Computed values

Be deposited on InAs(110) by r2SCAN with HSE06 band edges (remark: this method failed a lab check: a barrier's change between two contacts on one III–V crystal; this method failed a lab check: a barrier's change between two nitrides or other such compounds on Si or Ge) -> electron barrier -0.743 eV, hole barrier 0.992 eV